Calculated properties

At the DFT-HSE06 level, the Ga–Mg complex ($\mathrm{Ga_{Al}}$–$\mathrm{Mg_{Al}}$) in alpha-alumina (space group R-3c, #167) (+1 charge state, S = 1, near-C1 symmetry) shows a combined contribution of all aluminum atoms to the net spin magnetisation of -0.04 electrons, a combined contribution of all gallium atoms to the net spin magnetisation of 0.00 electrons, a combined contribution of all magnesium atoms to the net spin magnetisation of 0.00 electrons and a combined contribution of all oxygen atoms to the net spin magnetisation of 2.04 electrons.
According to DFT-HSE06, a vanadium-for-Al substitution in wurtzite aluminum nitride (space group P6$_{3}$mc, #186) (net charge +1, electron spin 1/2, roughly Cs local symmetry) (remark: sensitive to the k-mesh) has a combined contribution of all aluminum atoms to the net spin magnetisation of 0.03 electrons, a combined contribution of all nitrogen atoms to the net spin magnetisation of 0.00 electrons and a combined contribution of all vanadium atoms to the net spin magnetisation of 0.97 electrons.